Simulation summary

LAK gives VMo₂S₃Se₃ (P3m1, #156) an average DOS within approximately ±0.2 eV of the Fermi level of 0.120 states/eV per atom, a DOS spin polarization near EF of -57.34 % and a largest local spin magnetic moment μ_spin of 0.972 μ_B.